Formula; Space group; System; Functional; Remark; Theoretical bandgap energy [eV]
Co2MgSi; No. 225; -; LDA; -; 0.00
MoCrSb4; Cm; +2.4% biaxial strain in the (001) plane, other dimensions held; HISS; -; 0.00
Ca4Ge3Si; No. 8; lattice fixed to that of Sr4SiGe3; HSE06; -; 0.00
Hg3PbTe4; No. 6; -; r2SCAN; doubtful: a label or description may not fit the structure that was computed; 0.00